Computed values

DFT-PBEsol predicts that the band of the O-H stretch of weakly hydrogen-bonded OH bonded to Si (2 modes per cell) at the reacting site after the step O-HfCl3* + O → O-HfOCl2* + Cl (earlier: HfCl4 binds at O-H and loses Cl as HCl) on α-cristobalite SiO2(101) with 4.9 single silanols per nm² (1.6 nm² cell) (remark: not checked against measurements; the product may have lower forms) has an IIR per cell (E ⊥ surface) of 22 km/mol.